Crystal; System; Theory; Remark; Result
aqueous-phase reaction of NH₂O⁻ with SiF₃-SiH₃ (Si cluster model) that breaks the Si-Si bond; associative attack at 1 molar etchant, with 3 more water molecules included explicitly; ωB97M-V/SMD//B3LYP-D4; "this method missed its lab check; no saddle was found, so a constrained structure stands in for it"; electronic energy of TS1 (Si–N bond formation) relative to the isolated reactants -9.8 kJ mol⁻¹
SiO₂(101) (α-cristobalite, 4.9 single silanols/nm²); band of the O-H stretch of OH bonded to Zn (one mode per cell) at the reacting site before the step Zn-O-H* + Hf(NMe2)4 → Zn-O-Hf(NMe2)3* + HNMe2 (earlier: ZnMe2 binds at O-H and loses Me as CH4, then H2O replaces the grafted group's Me with OH, releasing CH4), cell covering 1.6 square nanometres; r2SCAN+rVV10; -; "average length of the bonds undergoing the stretching vibration 0.960 Å; Cartesian force constant of the bonded pair projected onto the bond axis 50.6 eV/Å²"